Computed values

HSE06+D3(BJ)//r2SCAN+rVV10 gives a 4-atom Mn cluster on α-cristobalite SiO2(101) with 4.9 F per nm² (lowest form found, unreacted with the surface) (remark: the same calculation in r2SCAN+rVV10 missed its lab check; rests on an intact structure that is metastable against reacting with the surface; the flat form isn't level) an Eb/n relative to isolated adatoms (positive = attractive) of 0.54 eV, an Eb = (E_slab + n E_atom − E_cluster/slab)/n of 0.84 eV and a ΔE of fission into supported clusters of size 2 and 2 of 2.02 eV. r2SCAN meta-GGA predicts that an O atom (bonded to 2 In and 1 Ga; 2.68 Å from the defect) at an O vacancy holding one H (charge +1; as H on metal; the missing O was bonded to 3 In and 1 Ga; nearest metals Ga at 1.9 Å, In at 2.3 Å, In at 2.6 Å, In at 2.7 Å and Ga at 3.6 Å) in amorphous In-Ga oxide (In:Ga = 1:1) (remark: not checked against measurements; a learned potential made the glass; without the cell's charged background, about 0.2 eV higher per unit of positive charge; with the core hole its sign may differ) has an initial-state ΔBE(O 1s) vs. the O mean in the defect-free film of -0.19 eV and an O 1s binding energy shift in the initial-state approximation, relative to the same atom without the defect of 0.17 eV. LAK on r2SCAN geometries predicts that substitutionally Sb-doped Zn2SnO4 (P4122) (12.5% of Zn sites, 3.1×10²¹ cm⁻³) (periodic neutral impurity centers of point group 2, first coordination shell of 4 O, pristine r2SCAN lattice vectors, non-SOC calculation) (remark: not checked against measurements; its carriers are neither clearly free nor bound) has a theoretical in-gap impurity band centroid above the valence band edge of 1.17 eV, a theoretical offset from the valence band maximum to the bottom of the in-gap dopant band of 0.28 eV, a theoretical upper edge of the in-gap impurity band relative to the VBM of 1.60 eV, an electron occupancy of the impurity band in the bandgap of 100 %, a Sb contribution to the impurity band in the band gap of 30 % and a fraction of the in-gap impurity band localized on the nearest neighbors of Sb of 48 %. r2SCAN meta-GGA predicts that the (101) surface of TiSi in Pnma (FeB structure type (b < c < a), 15.8 Å thick slab, (1×1) relaxation cell, cut at a 0.38 Å interlayer gap, symmetric Ti termination, Si site at a depth of 1.06 Å below the outermost atom) (remark: r2SCAN probably overstates the clean faces' magnetism) has a z − z_bulk (z along the outward surface normal) of 0.14 Å, a displacement parallel to the surface from the ideal bulk site of 0.28 Å, a Bader charge of -0.67 e and a nearest-neighbor Si-Si distance of 2.376 Å. RPBE on r2SCAN+rVV10 geometries predicts that one Nb atom on free-standing monolayer 1H-MoS2 with Re in place of one Mo (remark: the same calculation in r2SCAN+rVV10 missed its lab check; a lower state that displaces an atom of the sheet isn't counted) has an E_sheet + E_free atom − E_sheet+atom at the most stable site of 4.15 eV and a relative energy of the deepest site (zero: adatom on pristine sheet) of -1.99 eV. DD-PBE0 on HSE06 geometries predicts that a Sc-for-Ti substitution (ScTi) in anatase (TiO2) (charge 0, spin 1/2, about C2v symmetry, nucleus: O with 3 Ti at 1.92 to 2.00 Å, 2.69 Å from the atom with the most spin, mean of 4 alike) (remark: a lower, rearranged state exists) has an isotropic hyperfine parameter a for ¹⁷O of -8.80 MHz, an A_dip(¹⁷O) (A∥ = A_iso + 2A_dip) of -7.82 MHz, a ¹⁷O quadrupole coupling constant of -1.14 MHz and a Voronoi atomic spin population ρ of 0.045 electrons. optB88-vdW//rev-vdW-DF2 predicts that SiHCl3(ads) → SiHCl2(ads) + Cl(ads) on Si-terminated RhSi(011), MnP structure with axes b < a < c, at an F precoverage of 10.1 nm⁻² (cell cross-section 1.58 nm^2) (remark: the same calculation in rev-vdW-DF2 missed its lab check on clean surfaces' barriers; the layer has a lower arrangement that the search missed; the surface itself rearranges; counts from the reactant's rearranged layer; the top may be too high, as its layer is in a higher form than the reactant's; may include a further rebuilding of the surface; the clean surface's value is doubtful; it binds differently on the clean surface) has a change in apparent activation energy relative to the clean surface, both measured from the gas phase of 1.77 eV. HSE06 hybrid DFT predicts that the As–vacancy pair (E center) (VGe–AsGe) in Ge (spin magnetic moments of 1 and 0 μB in charge states -2 and -3, respectively) (remark: less sure for a partly filled level) has a total mass-weighted distortion ΔQ (-2/-3) of 1.60 amu^½ Å and a largest atomic displacement between the -2 and -3 charge states of 0.06 Å. DD-r2SCAN gives the P self-interstitial (P_i) in GaP (spin magnetic moments of 1 and 0 μB in charge states 0 and -1, respectively) a total mass-weighted distortion ΔQ (0/-1) of 6.99 amu^½ Å and a largest atomic displacement between the 0 and -1 charge states of 0.46 Å. DD-r2SCAN predicts that Sc on Si's site next to interstitial C in 4H-SiC in P63mc (on the quasi-cubic site of Si, net spin 0 μB at charge +1 and 1 μB at charge 0) (remark: such values missed their lab check) has a reorganisation energy λ for q = +1, starting at the q = 0 equilibrium geometry of 0.74 eV, a Huang–Rhys S of the final charge state +1 after a vertical transition at the geometry of charge state 0 of 18, an effective phonon frequency ħΩ for charge state +1 in the +1/0 configuration coordinate diagram of 38 meV, a reorganisation energy λ for q = 0, starting at the q = +1 equilibrium geometry of 0.71 eV, a Huang–Rhys S of the final charge state 0 after a vertical transition at the geometry of charge state +1 of 14 and an effective phonon frequency ħΩ for charge state 0 in the +1/0 configuration coordinate diagram of 45 meV. r2SCAN+rVV10 predicts that the etch step Cl2(g) → Cl (on a further Si) + Cl (on a further Si), with the surface's Si-Si and Si-Si parted, and Si-F formed (the first reaction of Cl2 near the Si-Si back bond of (*Si)SiF3; once the site has reacted with 2 F2) on F-terminated Si(111) (one F per surface Si atom) (supercell cross-section 1.15 nm²) (remark: an adsorbed atom starts beneath the surface) has a ZPE correction to the activation energy from the adsorbed state of -0.02 eV, a ZPE(TS) − ZPE(separated reactants) of 0.00 eV and a ZPE correction to E_ads (before reaction) of 0.01 eV. PBEsol on HSE06 geometries predicts that a Si-for-Y substitution (SiY) in cubic Y2O3 in Ia-3 (charge 0, spin 1/2, on the Y site with 6 O at a mean 2.28 Å, about C1 symmetry, nucleus: Y with 6 O at 2.20 to 2.65 Å, with the most spin) (remark: hardly checked against measurements for such a metal; this charge is never the stable one; the orbital term is left out, and may be large; the isotropic part lacks core polarization) has a ⁸⁹Y Fermi contact coupling a_iso of -80.3 MHz and an A_dip(⁸⁹Y) (A∥ = A_iso + 2A_dip) of -3.69 MHz.